Calculated properties

* SiH₃CH₃ adsorbed on Si-terminated NiSi₂(111) precovered with 9.5 Cl per nm², slab cell with a surface area of 1.15 nm²: rev-vdW-DF2 (remark: the surface itself rearranges) adsorbate net charge from Bader charge analysis 0.00 e, work function change upon adsorption, ΔΦ 0.06 eV, ω_max of the adsorbate (harmonic) 3025 1/cm
* Ir(100) surface with adsorbed Ir(CH₃C(O)CHC(CH₂)O): rev-vdW-DF2 adsorbate net charge from Bader charge analysis -0.45 e, ΔΦ_ads at an area of 1.19 nm² per adsorbate -1.07 eV, ω_max of the adsorbate (harmonic) 3081 1/cm
* Si₂Cl₆ on the Si-terminated IrSi(011) surface (axes b < a < c) with a precoverage of 10.2 P per nm², slab cell with a surface area of 1.57 nm²: rev-vdW-DF2 adsorbate net charge from Bader charge analysis -0.07 e, work function change upon adsorption, ΔΦ 0.00 eV, ω_max of the adsorbate (harmonic) 576 1/cm
* SiH₂Cl adsorbed on Si-terminated Mo₃Si(110) precovered with 5.9 I per nm², slab cell with a surface area of 1.35 nm²: rev-vdW-DF2 adsorbate net charge from Bader charge analysis -0.18 e, work function change upon adsorption, ΔΦ 0.22 eV, ω_max of the adsorbate (harmonic) 2179 1/cm